Calculated properties

| compound | symmetry | case | expt. | functional | remark | result |
|---|---|---|---|---|---|---|
| CsNaCd2Sb2 | P-3m1 | (11-20) surface, 12.1 Å film | - | MACE-MPA-0 (machine-learned potential) | - | surface energy 0.36 J/m² |
| As2Se3 | C2/m, monoclinic | - | As2Se3 (phase not stated): formation enthalpy -102.6 kJ/mol | rev-vdW-DF2 | - | energy of formation -0.10 eV per atom |
| Au3In | Pm-3m | - | - | r²SCAN+SOC | doubtful | density of states within about 0.4 eV of the Fermi level 0.339 states/eV per atom |
| GeSi2O6 | C2/c, monoclinic | Ge-site Ga (GaGe), on 1 of 4 sublattice sites | - | r²SCAN | - | substitution energy 2.20 eV |
| ZnHg2CdS4 (100) surface | I-42m, tetragonal | 5.7 Å slab | - | DFT-LDA | - | calculated smallest direct gap 1.249 eV |
| U2CaSrO8 | P2/m, monoclinic | - | - | MACE-MPA-0 (machine-learned potential) | - | shear modulus (Hill average) 53.64 GPa; Young's modulus (Hill average) 143.0 GPa; highest zone-centre vibration of the computed cell 672.0 cm⁻¹; energy of mixing from SrUO4 and CaUO4 in the R-3m structure 6.218 meV/atom; Poisson's ratio (Hill average) 0.333; longitudinal speed of sound in a polycrystal 5.373 km/s |
| BeCdGe2As4 | I-4 | - | - | HSE | - | calculated widest gap near the Fermi level 1.016 eV; calculated gap between filled and empty levels 1.016 eV |
| Li3Cs2At5 | C2/m, monoclinic | - | - | HSEsol | - | calculated smallest direct gap 3.598 eV; hole mass (harmonic mean over directions) 0.761 m_e |